First-principles data

1. La4CO2S in P2/m: DFT-r2SCAN absorption of a small sphere in water (400 to 700 nm) 22 μm²/μm³, absorption of a small sphere in water (700 to 1350 nm) 21 μm²/μm³
2. CeCoGe in P4/nmm: DFT-r2SCAN absorption of a small sphere in water (400 to 700 nm) 17 μm²/μm³, absorption of a small sphere in water (700 to 1350 nm) 5.2 μm²/μm³
3. Sr3In4Sn4 in Immm: DFT-r2SCAN absorption of a small sphere in water (400 to 700 nm) 13 μm²/μm³, absorption of a small sphere in water (700 to 1350 nm) 4.5 μm²/μm³
4. Ti3N in R-3c: DFT-r2SCAN absorption of a small sphere in water (400 to 700 nm) 15 μm²/μm³, absorption of a small sphere in water (700 to 1350 nm) 4.5 μm²/μm³
5. YMg2Ga2 in I4/mmm: DFT-r2SCAN absorption of a small sphere in water (400 to 700 nm) 19 μm²/μm³, absorption of a small sphere in water (700 to 1350 nm) 4.4 μm²/μm³
6. Ba3Pt2In9 in Immm: DFT-r2SCAN absorption of a small sphere in water (400 to 700 nm) 17 μm²/μm³, absorption of a small sphere in water (700 to 1350 nm) 5.1 μm²/μm³
7. Cs5Pb2S4 in C2/m: r2SCAN+rVV10 absorption of a small sphere in water (400 to 700 nm) 6.5 μm²/μm³, absorption of a small sphere in water (700 to 1350 nm) 2.6 μm²/μm³
8. Hf2CoAl8 in P4/mmm: DFT-r2SCAN absorption of a small sphere in water (400 to 700 nm) 13 μm²/μm³, absorption of a small sphere in water (700 to 1350 nm) 5.7 μm²/μm³